Calculated properties

[RPA on RPBE's orbitals, for r2SCAN+rVV10's lowest face] wurtzite lithium chloride: γ_RPA = 0.30 J/m2
[r2SCAN+rVV10] In2LaNi2 (C2/m): density ρ = 7.98 g/cm3, signed distance to the hull of all other phases (positive above) = 2 meV per atom, cohesive energy Ec = 4.32 eV/atom, total density of states (TDOS) at EF = 0.56 per eV per atom